Computed values

| Compound | Space group | System | Method | Calculated ε(lowest unoccupied) − ε(highest occupied) [eV] |
|---|---|---|---|---|
| Ca6SnGeO2 | Fm-3m | - | GGA-PBEsol | 0.000 |
| ordered PbSn2Se1.5Te1.5 | #10 | gold atom occupying a tin lattice site (Au_Sn) (site 2 of 2), 1 out of 8 | GGA-PBE | 0.000 |
| Sn2Si3Ge5 | Imm2 | P substituting for Ge (next to 4 Si), 10% P | GGA-PBE | 0.000 |
| ordered In0.5Ga0.5Sb | #156 | lead atom occupying an indium lattice site (Pb_In), 1 out of 9 | LDA | 0.000 |
| Hg10Ag2Cd3Te15 | #1 | dopants on nearby sites | GGA-PBEsol | 0.000 |
| ordered Sc0.5Ga0.25Al0.25N | #156 | neutral nitrogen vacancy defect (v_N) (next to 4 Sc), periodic cell with 32 atoms | GGA-PBEsol | 0.000 |
| ordered W0.5Mo0.5Te2 | #51 | neutral tungsten vacancy defect (v_W), periodic cell with 24 atoms | LDA | 0.000 |
| ordered NaCl0.75Br0.25 | #71 | neutral chlorine vacancy defect (v_Cl) (site 1 of 2), biaxial ε∥ = -0.75% on (100), 32 atoms/cell | GGA-PBE | 0.000 |
| hexagonal-diamond germanium | #194 | neutral interstitial copper (Cu_i), periodic cell with 48 atoms | LDA | 0.000 |
| In7As4Sb3 | P1 | - | AM05 | 0.038 |
| B20 ruthenium monosilicide | - | aluminum atom occupying a ruthenium lattice site (Al_Ru), 12.5% Al-doped | GGA-PBEsol | 0.000 |
| In4Ga3As7 | P1 | neutral Ga-on-As antisite (next to 1 Ga and 3 In), 28-atom cell | AM05 | 0.000 |